crystal & symmetry & functional & result \\
\hline
La₂BiSn₃O₆Br₃ & Cm & HSE06 hybrid DFT & La–neighbour distance averaged over the 4 closest atoms 2.395 Å; Bi–neighbour distance averaged over the 4 closest atoms 2.246 Å \\
LaLu₅Nb₂O₁₄ & C2/m & HSE06 hybrid DFT & La–neighbour distance averaged over the 4 closest atoms 2.443 Å; Lu–neighbour distance averaged over the 4 closest atoms 2.234 Å \\